Simulation summary

When Sr6S5Se in C2/m, #12 (+0.75% biaxial strain in the (001) plane) is calculated with r2SCAN meta-GGA, the calculated minimum vertical band gap is 3.277 eV.